At the r2SCAN level, the (0 0 1) surface of Ru2AcGe2 [P4/nmm] (same facet, different termination) shows a γ_surf of 1.38 J m⁻².

At the HSE06 level, 2H-MoS2 [P63/mmc] shows a calculated electronic band gap of 1.44 eV.

At the r2SCANh level, BiBa2KI2 [P-3m1] shows a total magnetic moment per atom of 0.00 μB per atom.

According to r2SCAN, Cu2HgSiSeS3 [Cm] has a total magnetic moment per atom of 0.00 μB per atom.